DFT results

gaseous TaFCl4⁺, doublet, cation of: tetrachlorofluorotantalum by ωB97X-D3(BJ) → largest Cl-Ta-F angle 150 degrees